Simulation summary

HSE run on Sr3CaH4Br4 in P4mm, No. 99 finished: theoretical least direct gap = 4.82 eV, theoretical band gap with spin-orbit coupling = 4.79 eV
HSE run on BaPdIrO6 in P312, No. 149 finished: theoretical least direct gap = 1.93 eV
GW (G0W0@r²SCAN) run on antifluorite Rb2Te in Fm-3m finished: theoretical least direct gap = 3.90 eV, quasiparticle weight at valence top = 0.77, quasiparticle weight at conduction bottom = 0.83, theoretical band gap with spin-orbit coupling = 3.53 eV, theoretical least direct gap with spin-orbit coupling = 3.71 eV [observed: Rb2Te (phase not stated): band gap = 3.3 eV]
r²SCAN run on CsInF4·2H2O in C2/c finished: theoretical least direct gap = 5.96 eV